Computed values

- ordered Zr0.75Hf0.25O2 (Amm2), neutral antisite hafnium on the zirconium sublattice (site 2 of 2), 24-site supercell: GGA-PBEsol average outward relaxation of the first-neighbor shell around the defect -0.008 Å, maximum host-atom displacement Δr_max 0.009 Å
- Al5GaN6 (P31m), (10-10) slab, 9.4 Å slab: DFT-LDA ionization potential (IP) 6.02 eV